DFT results

We ran HSE on Zr₆Ge₂N (P3̄1m, No. 162) ((112̄0) plane strained biaxially by -2%) and found that its computed band gap is 0.0 eV. When Zr₄GeC₂Se (P6̄m2, No. 187) is calculated with r²SCAN+rVV10, the computed band gap is 0.0 eV. When Ge₄SSe₃ (Pm, No. 6) (-2% uniaxial deformation along [010]) is calculated with r²SCAN+rVV10, the longest distance from Se to its first shell of neighbours is 2.576 Å and the mean transverse strain is 1.055 %. We ran LDA on the manganese lead germanide Mn₃PbGe₂ (P6/mmm, No. 191) and found that its elastic constant C13 is 85.20 GPa, its elastic constant C33 is 266.3 GPa, its elastic constant C44 is 86.24 GPa, its largest spin moment on one atom is 1.871 μB, its magnetocrystalline anisotropy per volume (positive for an easy axis) is -1.608 MJ/m³ and its orbital moment of the most magnetic element is 0.021 μB.